Crystal & System & Method & Distance from the Cr atom to its nearest neighbour, C (charge +3) [Å] & Distance from the Cr atom to its nearest neighbour, C (charge +2) [Å] & Distance from the Cr atom to its nearest neighbour, C (charge +1) [Å] \\
\hline
zinc blende SiC & interstitial Cr atom & HSE06 hybrid DFT & 1.90 & 1.92 & 1.97 \\